first transition state in the aqueous oxidation of the Si-H bond of SiH2(GeH3)-H (a cluster model of SiGe) by ClO⁻, 3 further explicit waters, etchant at 1 mol/L, multistep oxidation; at this point: Si-O forms by ωB97M-V/SMD//B3LYP-D4 -> Wiberg bond index of the Si–H bond to the leaving group 0.85, IAO charge on the central Si atom 0.50 e, IAO atomic charge on the departing H atom -0.23 e, Wiberg bond index of the forming Si–O bond 0.19
second intermediate in the aqueous cleavage of the Si-H bond of SiF3-H by NH2O⁻, 3 further explicit waters, etchant at 1 mol/L, associative path; at this point: adduct by ωB97M-V/SMD//B3LYP-D4 -> Wiberg bond index of the Si–H bond to the leaving group 0.75, IAO charge on the central Si atom 1.72 e, IAO atomic charge on the departing H atom -0.32 e